First-principles data

With transition-state theory on ωB97M-V//r²SCAN+rVV10, we obtain for the reaction O-H* + AlMe3 → O-AlMe2* + CH4 (AlMe3 = trimethylaluminium) at a full inhibitor layer of (dimethylamino)trimethylsilane (bound by SiMe3(NMe2) + H* → SiC3H9* + C2H7N; 2.8 per nm²) on amorphous SiO2 surface bearing 4.1 OH groups per nm² (supercell area 1.45 nm², p_gas = 10 Pa) (remark: not checked against measurements; one patch of a glass that a learned potential made; the slab has a lower form; with estimated vibrations) an Arrhenius activation energy for reaction from the adsorbed state (250 °C) of 0.99 eV, a log k (base 10, k in s⁻¹) for the surface reaction from the adsorbed state at 250 °C of -1.2, a log kb (base 10, backward reaction, s⁻¹) at 250 °C of -12.3 and a log10 of the probability of reaction per gas-surface collision at 250 °C of -12.3.